Computed values

Q: What does r²SCAN (our DFT code, relaxing) give for a (10-11) grain boundary in Ru with interstitial B at site 1?
A: The average segregation energy per defect is -1.15 eV, the grain boundary energy per unit area is -0.8 J m-2, the grain boundary expansion is 0.521 Å and the specific resistance is 0.5476 fΩ m².

Task: estimate the PET-MAD (a learned potential) result for the Mo Σ5(310) GB with interstitial C (site 1) and S substituting for Mo at the small-volume site.
Answer: average segregation energy per defect -1.91 eV and grain boundary expansion 1.25 Å

Q: What does PET-MAD (a learned potential) give for a Σ11(113) GB in Ir with substitutional S at the compressed site?
A: The average segregation energy per defect is -0.47 eV and the grain boundary expansion is 1.39 Å.

Task: estimate the LDA (Quantum ESPRESSO, on a learned potential's structure) result for a Σ27(115) CSL boundary in copper with S substituted for the tightly packed Cu atom.
Answer: average segregation energy per defect -0.353 eV

Task: estimate the r2SCAN result for a (10-15) grain boundary in Ru with C in hole 1 and C in hole 3 and O for its tight atom.
Answer: average segregation energy per defect -1.52 eV, grain boundary energy per unit area -0.28 J m-2 and grain boundary expansion 0.723 Å

Q: What does r²SCAN (our DFT code, on a learned potential's structure, mesh ang: 32) give for a Σ13(134) grain boundary in Cu with C in hole 1 and C for its tight atom?
A: The average segregation energy per defect is -1.32 eV and the grain boundary energy per unit area is -0.353 J m-2.

Task: estimate the PET-MAD (a learned potential) result for a (10-11) grain boundary in Ru with interstitial C at site 2.
Answer: average segregation energy per defect -0.602 eV, grain boundary energy per unit area -0.333 J m-2 and grain boundary expansion 0.443 Å

Q: What does r²SCAN (VASP, on a learned potential's structure, coarse mesh) give for the second variant of the (10-13) ruthenium grain boundary with the host atom at the small-volume site replaced by sulfur?
A: The average segregation energy per defect is -1.85 eV and the grain boundary energy per unit area is -0.15 J m-2.

Q: What does PET-MAD (a learned potential) give for a Σ3(112) twin boundary in tungsten with silicon replacing the host atom at the small-volume site in a 2-fold supercell?
A: The average segregation energy per defect is -0.572 eV, the grain boundary energy per unit area is 0.364 J m-2 and the grain boundary expansion is 0.590 Å.

Q: What does PET-MAD (a learned potential) give for the W Σ5(310) GB with interstitial P (site 1) and S substituting for W at the large-volume site in the 2× supercell?
A: The average segregation energy per defect is -2.45 eV and the grain boundary expansion is 1.11 Å.

Task: estimate the PET-MAD (a learned potential) result for a Σ7(123) grain boundary in Mo, second form, with C in hole 3.
Answer: average segregation energy per defect -1.48 eV and grain boundary expansion 0.350 Å

Task: estimate the PET-MAD (a learned potential) result for a Σ27(552) grain boundary in Mo with its roomy atom taken out and S for its tight atom.
Answer: average segregation energy per defect -1.59 eV and grain boundary expansion 0.937 Å

Task: estimate the PET-MAD (a learned potential) result for Rh Σ9(221) GB + Cl_i (site 1) + Si_i (site 2).
Answer: average segregation energy per defect -1.34 eV and grain boundary expansion 1.40 Å

Task: estimate the PET-MAD (a learned potential, grain ang: 16, relaxed ang: 12) result for a Σ17(530) grain boundary in W with S at interstitial site 1 and Cl at the tight substitutional site.
Answer: average segregation energy per defect -2.91 eV, grain boundary energy per unit area -0.715 J m-2 and grain boundary expansion 1.39 Å

Task: estimate the PET-MAD (a learned potential) result for the vacancy-containing Σ3(111) Mo grain boundary (large-volume atomic site vacant, 3-fold supercell).
Answer: average segregation energy per defect 0.345 eV and grain boundary expansion 0.392 Å

Task: estimate the PET-MAD (a learned potential) result for a Σ = 11 (332) CSL boundary in molybdenum with C inserted in void 3 and O in place of the tightly packed Mo atom.
Answer: average segregation energy per defect -0.999 eV and grain boundary expansion 0.936 Å

Task: estimate the PET-OMATPES (a learned potential) result for a Σ5(210) tilt boundary in cobalt with hydrogen occupying interstices 1 and 3 and phosphorus replacing the large-volume host atom.
Answer: average segregation energy per defect -0.662 eV, grain boundary energy per unit area -0.807 J m-2 and grain boundary expansion 0.942 Å

Q: What does PET-MAD (a learned potential) give for a Σ17(223) grain boundary in Ir with substitutional P at the loose site?
A: The average segregation energy per defect is -0.569 eV, the grain boundary energy per unit area is 0.886 J m-2 and the grain boundary expansion is 0.745 Å.

Q: What does PET-MAD (a learned potential) give for a (10-13) grain boundary in Ru, second form, with O in hole 1 and O in hole 3?
A: The average segregation energy per defect is -1.79 eV, the grain boundary energy per unit area is -1.66 J m-2 and the grain boundary expansion is 0.795 Å.

Q: What does PET-MAD (a learned potential) give for a Σ5(210) grain boundary in Cu with C in hole 1 and O in hole 2?
A: The average segregation energy per defect is -0.885 eV, the grain boundary energy per unit area is -1.01 J m-2 and the grain boundary expansion is 1.78 Å.

Q: What does PET-MAD (a learned potential) give for a Σ11(332) copper grain boundary with the atom at its small-volume site removed?
A: The average segregation energy per defect is -1.19 eV, the grain boundary energy per unit area is 0.768 J m-2 and the grain boundary expansion is 0.221 Å.

Q: What does r²SCAN (our DFT code, relaxing) give for a Σ17(223) grain boundary in Cu with Si in hole 1 and Si in hole 2?
A: The average segregation energy per defect is -0.0568 eV, the grain boundary energy per unit area is 0.645 J m-2, the grain boundary expansion is 1.02 Å and the specific resistance is 0.3829 fΩ m².

Q: What does r2SCAN give for a Σ9(114) boundary in tungsten with its spacious atomic site left vacant?
A: The average segregation energy per defect is -3.42 eV, the grain boundary energy per unit area is 2.65 J m-2, the grain boundary expansion is 0.343 Å and the specific resistance is 1.287 fΩ m².

Q: What does PET-MAD (a learned potential) give for a Σ9(221) boundary in iridium with silicon substituting for the host atom at the large-volume site?
A: The average segregation energy per defect is -0.898 eV, the grain boundary energy per unit area is 0.519 J m-2 and the grain boundary expansion is 0.788 Å.